According to r2SCAN, EuRu4P12 (space group Im-3, no. 204) has a plasma frequency of 1.40 eV, a root-mean-square Fermi velocity of 2.51 ×10⁵ m/s, an interconnect figure of merit ρλ of 85.8 ×10⁻¹⁶ Ω m² and a transport spin polarization of -44 %.